Simulation summary

Formula; Symmetry; Theory; Result
CaGa; No. 62; r2SCAN; net moment 0.00 μB per atom
Y2Pd; No. 62; r2SCAN; volume 25.5 Å³ per atom
La8Mo8O35; No. 2; r²SCAN+U; "largest atomic moment 0.40 μB; magnetisation 0.00 T; lead of parallel spins over the best other order -55 meV per magnetic atom"
LaAuO2(01-12); No. 166; r2SCAN; ionization potential 4.84 eV